Relaxed structures from a DFT study of Ge on Al's site next to Zn on Al's site in Al2O3 (R-3c)

They can include metastable forms, forms that only their symmetry keeps from distorting, and reference structures, such as a clean host or a free molecule. Many lattices were held, and may come from another functional. Learned potentials proposed many of the starting structures, and made any amorphous part.

A supercell with the defect (74 Al, 1 Ge, 114 O and 1 Zn atoms, charge -1, net moment 1 μB), relaxed in HSE06:
190
Lattice="4.7596 10.9917 -4.3321 7.1393 -9.6178 -4.3321 -11.8989 -1.374 -4.3321" pbc="T T T"
Al -0.002 -0.008 -11.071
Al 0.001 -2.752 -10.592
Al -2.377 1.367 -10.588
Al 2.356 1.365 -10.597
O -3.259 -0.028 -9.751
O 1.44 -0.015 -9.754
O 6.221 -0.024 -9.772
O 3.95 1.091 -9.773
O 1.63 2.868 -9.772
O -3.113 -5.38 -9.745
O -0.921 -4.115 -9.749
O -3.11 -2.863 -9.747
O 1.651 -2.87 -9.749
O -0.725 -1.271 -9.749
O 4.029 -1.327 -9.742
O -0.727 1.259 -9.748
O -3.088 2.866 -9.743
O -0.923 4.127 -9.747
O -3.106 5.385 -9.746
Al -4.756 -5.492 -8.905
Al -0.007 -5.495 -8.907
Al -2.368 -1.381 -8.907
Al 2.376 -1.384 -8.906
Al 7.143 -1.375 -8.908
Al 0 2.746 -8.907
Al -4.74 2.756 -8.9
Al -2.384 6.869 -8.905
Ge 4.761 2.748 -8.84
Al -4.753 -8.241 -8.424
Al -2.385 -4.117 -8.43
Al 2.381 -4.129 -8.425
Al -4.738 0.006 -8.421
Al 0.002 -0.002 -8.424
Al 4.751 -0.047 -8.436
Al 9.52 0.001 -8.424
Al -2.373 4.121 -8.424
Al 2.346 4.152 -8.436
Al -4.76 8.234 -8.43
O -3.838 -9.623 -7.586
O -6.393 -8.354 -7.576
O -1.649 -8.358 -7.571
O 0.728 -6.759 -7.57
O -4.032 -6.749 -7.589
O -6.216 -5.495 -7.58
O -1.465 -5.481 -7.611
O 3.313 -5.499 -7.589
O -4.037 -4.224 -7.586
O 0.727 -4.23 -7.586
O 5.491 -4.235 -7.58
O 3.103 -2.652 -7.576
O -6.412 -2.64 -7.579
O -1.654 -2.635 -7.584
O 7.868 -2.636 -7.581
O -3.834 -1.374 -7.578
O 0.916 -1.384 -7.589
O 5.683 -1.397 -7.583
O 10.441 -1.368 -7.578
O -6.411 -0.112 -7.585
O -1.644 -0.115 -7.578
O 3.097 -0.138 -7.578
O 7.875 -0.117 -7.581
O 5.53 1.385 -7.611
O -4.011 1.486 -7.551
O 0.723 1.483 -7.581
O 10.261 1.483 -7.589
O -6.216 2.746 -7.585
O -1.455 2.748 -7.581
O 8.091 2.749 -7.579
O 3.196 2.762 -7.611
O -4.025 4.009 -7.579
O 0.71 4.021 -7.583
O 5.556 4.095 -7.611
O -6.411 5.609 -7.578
O -1.651 5.606 -7.58
O 3.094 5.63 -7.579
O -3.841 6.858 -7.586
O 0.914 6.882 -7.576
O -6.409 8.127 -7.584
O -1.657 8.124 -7.588
O -4.039 9.714 -7.611
Al -7.131 -6.873 -6.735
Al 2.405 -6.874 -6.746
Al -2.387 -6.849 -6.746
Al 4.754 -2.753 -6.735
Al -4.762 -2.742 -6.739
Al -0.004 -2.742 -6.738
Al 9.515 -2.739 -6.735
Al -7.138 1.373 -6.739
Al -2.369 1.373 -6.735
Al 2.39 1.371 -6.732
Al 7.138 1.382 -6.732
Al -4.762 5.489 -6.739
Al 0 5.503 -6.735
Al 4.754 5.489 -6.732
Al -2.393 9.598 -6.746
Al 2.4 -9.636 -6.265
Al -4.775 -5.484 -6.259
Al 0.007 -5.471 -6.265
Al 4.78 -5.488 -6.259
Al -7.147 -1.376 -6.257
Al -2.382 -1.373 -6.26
Al 2.375 -1.372 -6.256
Al 7.136 -1.37 -6.26
Al -4.753 2.74 -6.257
Al 0.007 2.749 -6.26
Al -9.514 2.756 -6.256
Al -2.381 6.848 -6.259
Al 2.386 6.873 -6.256
Al 7.139 6.863 -6.26
Zn 4.76 2.747 -6.04
O 4.054 -9.739 -5.422
O 1.84 -8.118 -5.441
O 6.421 -8.129 -5.417
O 3.896 -6.841 -5.41
O -1.028 -6.715 -5.441
O -3.162 -5.574 -5.41
O 1.671 -5.593 -5.44
O 6.427 -5.603 -5.418
O -5.5 -4 -5.418
O -0.731 -3.988 -5.422
O 4.037 -4.012 -5.415
O -8.062 -2.756 -5.413
O 6.219 -2.75 -5.414
O -3.309 -2.742 -5.417
O 1.456 -2.748 -5.416
O -10.253 -1.49 -5.417
O -5.492 -1.48 -5.415
O -0.736 -1.485 -5.417
O 4.028 -1.507 -5.41
O -7.866 0.113 -5.412
O -3.102 0.107 -5.417
O 1.607 0.088 -5.419
O 6.414 0.102 -5.406
O 3.744 1.247 -5.373
O -10.432 1.374 -5.414
O -5.683 1.374 -5.412
O -0.923 1.377 -5.415
O -7.866 2.634 -5.412
O -3.101 2.638 -5.413
O 1.643 2.638 -5.406
O 6.568 2.617 -5.373
O -5.491 4.226 -5.414
O -0.729 4.233 -5.414
O 3.969 4.378 -5.374
O -3.304 5.479 -5.418
O 1.443 5.508 -5.41
O 6.224 5.501 -5.406
O -0.732 6.754 -5.415
O 4.034 6.808 -5.418
O 1.654 8.357 -5.415
O 6.415 8.355 -5.415
O 3.844 9.624 -5.417
Al 4.771 -8.244 -4.574
Al -2.385 -4.114 -4.574
Al 2.38 -4.12 -4.575
Al -9.515 -0.009 -4.575
Al -4.753 0.006 -4.575
Al -0.01 -0.006 -4.575
Al 4.759 -0.021 -4.568
Al -2.376 4.117 -4.573
Al 2.364 4.133 -4.568
Al 4.761 8.255 -4.575
Al 2.426 -6.855 -4.104
Al 4.758 -2.753 -4.092
Al -4.765 -2.746 -4.092
Al 0 -2.749 -4.092
Al -7.138 1.373 -4.079
Al -2.37 1.376 -4.098
Al 2.377 1.352 -4.089
Al -0.002 5.5 -4.092
Al 4.744 5.51 -4.089
O 3.129 -5.373 -3.251
O -1.654 -2.849 -3.257
O -4.025 -1.262 -3.254
O -1.453 0.002 -3.252
O -4.012 1.261 -3.279
O -1.638 2.86 -3.254
O 3.111 2.86 -3.253
O 0.925 -4.115 -3.249
O 3.109 -2.862 -3.249
O 0.725 -1.267 -3.246
O -6.215 0.001 -3.239
O 3.295 -0.017 -3.219
O 0.729 1.259 -3.245
O 0.922 4.125 -3.247
O 3.099 5.399 -3.219
Al -2.371 -1.374 -2.406
Al 2.375 -1.383 -2.403
Al 0.008 2.747 -2.407
Al 0.004 0.001 -1.928
